First-principles data

CN adsorbed on Ni-terminated δ-Ni2Si(100) (axes b < a < c) precovered with 8.6 SiCl per nm², 1.05 nm² cell
functional: r²SCAN+rVV10//rev-vdW-DF2
remark: the same calculation in rev-vdW-DF2 missed its lab check on clean surfaces; the layer has a lower arrangement that the search missed
ΔE_f (vs. CH4(g), NH3(g), H2(g)): 4.01 eV
ΔE_ads relative to the clean surface (positive = weaker adsorption): 1.89 eV

C2H5(ads) on Ru(0001) with an initial EtCp coverage of 1.9 per nm², in-plane cell area 1.59 nm²
functional: optB88-vdW//rev-vdW-DF2
remark: the same calculation in rev-vdW-DF2 missed its lab check on clean surfaces
formation energy ΔE_f with respect to gaseous CH4 and H2: 1.07 eV

Ni(iPr-dad) adsorbed on Al-terminated Ni2Al3(10-11), iPr-dad: 1,4-diisopropyl-1,4-diazabutadiene
functional: r²SCAN+rVV10//rev-vdW-DF2
remark: the same calculation in rev-vdW-DF2 missed its lab check
formation energy taking Ni(s), CH4(g), NH3(g) and H2(g) as the reference states: 5.59 eV

Ru(PF3)2 on P-precovered (6.2 P/nm²) Ru/Si-terminated CsCl-type RuSi(110), in-plane cell area 0.97 nm²
functional: optB88-vdW//rev-vdW-DF2
remark: the same calculation in rev-vdW-DF2 missed its lab check on clean surfaces; the surface itself rearranges; the layer rearranges into a higher form than its reference, and a lower one may exist
formation energy taking Ru(s), HF(g), PH3(g) and H2(g) as the reference states: -5.04 eV
ΔE_ads relative to the clean surface (positive = weaker adsorption): -0.20 eV

atomic N on the (110) facet of CoAl terminated by both Al and Co, precovered with 14.3 Al per square nanometre, in-plane cell area 0.91 nm²
functional: rev-vdW-DF2
remark: this method missed its lab check on clean surfaces; the surface itself rearranges
formation energy ΔE_f with respect to gaseous NH3 and H2: -0.93 eV
ΔE_ads relative to the clean surface (positive = weaker adsorption): -0.98 eV

atomic O adsorbed on Al/Ru-terminated RuAl(110)
functional: RPBE//rev-vdW-DF2
remark: the same calculation in rev-vdW-DF2 missed its lab check
formation energy ΔE_f with respect to gaseous H2O and H2: -0.28 eV

gallium vacancy near the interface of an Al2O3 layer on the Ga-terminated GaAs(001) surface, 0.8 Å into the GaAs from interface 1, the upper cation-terminated (001) face of GaAs against Al2O3, at a site bonded to 2 As + 2 O, Fermi level at the VBM of GaAs, against α-Ga
functional: DFT-r2SCAN
remark: one site in one model; includes a wider rearrangement of the stack; not converged with the cell's size; not checked against measurements
formation energy of the +1 charge state: 3.32 eV

N-on-O substitutional defect near the amorphous Al2O3/amorphous InGa3Zn2O8 heterointerface, 2.5 Å into the amorphous InGa3Zn2O8 from interface 1, at a site bonded to 2 Ga + 2 Zn, Fermi level at the VBM of amorphous InGa3Zn2O8, against N2 molecules and O2 molecules
functional: HISS
remark: one site in one model; includes a wider rearrangement of the stack; not checked against measurements
formation energy of the +1 charge state: 2.32 eV

CH3C(CH3)NCHCH adsorbed on Al-terminated NiAl(100)
functional: rev-vdW-DF2
remark: this method missed its lab check
ΔE_f (vs. CH4(g), NH3(g), H2(g)): 3.27 eV

interstitial O in amorphous Ga2O3, at a site where it rests at charge 0 as a peroxide ion, with O bonded to Ga at 1.93 Å, Ga at 1.95 Å, and O bonded to Ga at 1.93 Å, Fermi level at the conduction band minimum, against ½O2
functional: DFT-r2SCAN
remark: a learned potential made the glass; not checked against measurements, and a related check on crystals missed; a single hole may be bound too weakly; one site in one model; includes a lasting rearrangement of the glass
energy required to form the defect in charge state -1: -0.24 eV

V_Ga near the HfO2/GaAs(110) interface, 7.1 Å into the GaAs from interface 2, the lower (110) face of GaAs against HfO2, at a site bonded to 4 As, Fermi level at the VBM of GaAs, against α-Ga
functional: DFT-HSE06
remark: one site in one model; a hybrid's energy for a metal is a doubtful reference; not checked against measurements
formation energy of the -1 charge state: 4.20 eV
formation energy of the -2 charge state: 4.55 eV
formation energy of the -3 charge state: 5.22 eV

V_Si near the interface of SiO2 on strain-relaxed Si0.25Ge0.75(001), 1.0 Å into the Si0.25Ge0.75 from interface 1, at a site bonded to 1 Ge + 1 O + 2 Si, Fermi level at the VBM of Si0.25Ge0.75, against Si
functional: DFT-r2SCAN
remark: one site in one model; includes a wider rearrangement of the stack; its rebonding leaves an atom further out short of a bond; not checked against measurements
formation energy of the +1 charge state: 2.98 eV

NH2 adsorbed on Mo(321) precovered with 3.0 (CH3)3CN per nm², 1.67 nm² cell
functional: rev-vdW-DF2
remark: this method missed its lab check on clean surfaces; the layer has a lower arrangement that the search missed; the search may have missed a lower arrangement of the layer
formation energy ΔE_f with respect to gaseous NH3 and H2: -1.52 eV

interstitial H near the interface of amorphous La2O3 on amorphous SiO2, 3.5 Å into the amorphous SiO2 from interface 2, bonded to 1 O at charge +1, bonded to 1 Si at charge -1, Fermi level at the VBM of amorphous La2O3, against H2 molecules
functional: DFT-HSE06
remark: one site in one model; not converged with the cell's size; its depth differs with its charge; not checked against measurements
formation energy of the +1 charge state: -2.96 eV
formation energy of the -1 charge state: 3.32 eV

OH adsorbed on Si-terminated MnP-type RhSi(011) (axes b < a < c) precovered with 12.6 Si per nm², 1.58 nm² cell
functional: RPBE//rev-vdW-DF2
remark: the same calculation in rev-vdW-DF2 missed its lab check on clean surfaces; the surface itself rearranges; the layer rearranges into a higher form than its reference, and a lower one may exist; the search may have missed a lower arrangement of the layer
formation energy ΔE_f with respect to gaseous H2O and H2: -0.73 eV
ΔE_ads relative to the clean surface (positive = weaker adsorption): 0.22 eV

interstitial In atom in the vicinity of the a-Al2O3/a-InGaZn4O7 interface, 4.6 Å into the amorphous Al2O3 from interface 1, bonded to 5 O at charge +3, bonded to 1 Al + 3 O at charge +1, Fermi level at the VBM of amorphous InGaZn4O7, against tetragonal In
functional: HISS
remark: one site in one model; not converged with the cell's size; a hybrid's energy for a metal is a doubtful reference; not checked against measurements
formation energy of the +2 charge state: -3.96 eV

H_O (one H on an O site) in amorphous In-Sn-Zn oxide with In:Sn:Zn = 4:1:1, site average, E_F at the conduction-band edge, referenced to ½O2 and ½H2
functional: HISS
remark: a learned potential made the glass; not checked against measurements; some of its traps are shallow in r2SCAN, and may ionise in a larger cell; at some sites another trap is over 1 eV lower
energy required to form the defect in charge state -1: 4.77 eV

HfCp(NH)Cl adsorbed on Hf/N-terminated HfN(100)
functional: rev-vdW-DF2
remark: this method missed its lab check
formation energy with Hf(s), CH4(g), HCl(g), NH3(g) and H2(g) as reference species: 0.24 eV

near-interface N vacancy in Si3N4/GaN(1-100), 1.3 Å deep in amorphous Si3N4 from interface 2, site coordinated to 3 Si, E_F = 0 measured from the GaN VBM, molecular N2 reference
functional: DFT-r2SCAN
remark: one site in one model; the defect moves or rebonds away from this site; not converged with the cell's size; not checked against measurements
formation energy of the +3 charge state: -2.72 eV
formation energy of the +2 charge state: -1.35 eV

interstitial Cl in amorphous In-Ga oxide (In:Ga = 2:1), at a site where it rests at charge -1 as a chloride ion, with Cl bonded to Ga at 2.28 Å, In at 2.78 Å, In at 2.86 Å, Fermi level at the conduction band minimum, against ½Cl2
functional: DFT-r2SCAN
remark: a learned potential made the glass; not checked against measurements; one site in one model
energy required to form the defect in charge state -1: -0.34 eV

SiH3 on Si-terminated tetragonal MoSi2(112) with 5.6 preadsorbed I atoms per nm², in-plane cell area 1.24 nm²
functional: rev-vdW-DF2
remark: this method missed its lab check on clean surfaces; the surface itself rearranges; the search may have missed a lower arrangement of the layer
formation energy ΔE_f with respect to gaseous SiH4 and H2: -0.11 eV
ΔE_ads relative to the clean surface (positive = weaker adsorption): 0.67 eV

near-interface Si vacancy in Si4O5N2/Si(001), 1.0 Å into the Si from interface 1, at a site bonded to 1 O + 3 Si, Fermi level at the VBM of Si, against Si
functional: HISS
remark: one site in one model; a nearby site is lower; a lower state of another sort isn't counted; not converged with the cell's size; not checked against measurements
formation energy of the -2 charge state: 6.98 eV

CH3O adsorbed on a (111) rhodium surface already carrying 1.3 acetylacetonate groups per square nanometer, 1.57 nm² cell, acac: acetylacetonate
functional: r²SCAN+rVV10//rev-vdW-DF2
remark: the same calculation in rev-vdW-DF2 missed its lab check on clean surfaces; the slab's lower magnetic state isn't used
ΔE_f (vs. CH4(g), H2O(g), H2(g)): 0.77 eV

SiH2CH3 adsorbed on Si-terminated CoSi2(111) precovered with 3.4 ethylcyclopentadienyl (EtCp) per nm², in-plane cell area 1.49 nm²
functional: RPBE//rev-vdW-DF2
remark: the same calculation in rev-vdW-DF2 missed its lab check on clean surfaces; the layer has a lower arrangement that the search missed
ΔE_f (vs. CH4(g), SiH4(g), H2(g)): 0.53 eV

adsorbed COOH on Ir(211) with preadsorbed F at 12.8 atoms/nm², in-plane cell area 1.09 nm²
functional: r²SCAN+rVV10//rev-vdW-DF2
remark: the same calculation in rev-vdW-DF2 missed its lab check on clean surfaces
ΔE_f (vs. H2O(g), CH4(g), H2(g)): 1.35 eV
ΔE_ads relative to the clean surface (positive = weaker adsorption): 0.70 eV

CH3C(CH)OH on η2-CuAl(001), Al/Cu termination, axes chosen so that b < c < a
functional: optB88-vdW//rev-vdW-DF2
remark: the same calculation in rev-vdW-DF2 missed its lab check; some starts fell apart, so it may be short-lived
ΔE_f (vs. CH4(g), H2O(g), H2(g)): 2.25 eV

Zn-on-Hf substitutional defect near the amorphous HfO2/amorphous InGaZn4O7 heterointerface, 1.0 Å into amorphous HfO2 from interface 2, site bonded to 7 O, E_F at the VBM of amorphous InGaZn4O7, vs hcp Zn and hcp Hf
functional: DFT-HSE06
remark: one site in one model; includes a wider rearrangement of the stack; a hybrid's energy for a metal is a doubtful reference; not checked against measurements
formation energy of the +1 charge state: 7.98 eV

cyclic adsorbate C(CH3)CH2CH2CH2CH2 on the Si termination of HfSi(210) (lattice constants a > c > b)
functional: optB88-vdW//rev-vdW-DF2
remark: the same calculation in rev-vdW-DF2 missed its lab check
formation energy ΔE_f with respect to gaseous CH4 and H2: 4.06 eV

O vacancy near the o-HfO2(100)/a-Al2O3 interface, 0.1 Å into the orthorhombic HfO2 from interface 2, at a site bonded to 1 Al + 2 Hf, Fermi level at the VBM of orthorhombic HfO2, against O2 molecules
functional: DFT-r2SCAN
remark: one site in one model; not checked against measurements
formation energy of the +2 charge state: -0.25 eV
formation energy of the +1 charge state: 3.53 eV
formation energy of the 0 charge state: 6.67 eV
formation energy of the -1 charge state: 11.36 eV

Ti(N(CH3)2)3Cp adsorbed on Si-terminated C54-TiSi2(111) precovered with 4.4 I per nm², in-plane cell area 1.82 nm²
functional: r²SCAN+rVV10//rev-vdW-DF2
remark: the same calculation in rev-vdW-DF2 missed its lab check on clean surfaces
formation energy E_f with respect to Ti(N(CH3)2)3Cp(g): -0.60 eV

an O vacancy near the interface of HfO2 on Ge(001), 0.2 Å into the amorphous HfO2 from interface 2, the lower (001) face of Ge against HfO2, at a site bonded to 2 Ge + 1 Hf, Fermi level at the VBM of Ge, against O2 molecules
functional: HISS
remark: one site in one model; includes a wider rearrangement of the stack; a lower structure may be missing; not checked against measurements
formation energy of the +2 charge state: 3.39 eV

gallium vacancy near the interface of Al2O3 with the As-terminated (001) surface of In0.5Ga0.5As, 5.4 Å into the In0.5Ga0.5As from interface 2, the lower As-terminated (001) face of In0.5Ga0.5As against Al2O3, at a site bonded to 4 As, Fermi level at the VBM of In0.5Ga0.5As, against α-Ga
functional: DFT-r2SCAN
remark: one site in one model; the defect moves or rebonds away from this site; not converged with the cell's size; not checked against measurements
formation energy of the +1 charge state: 2.49 eV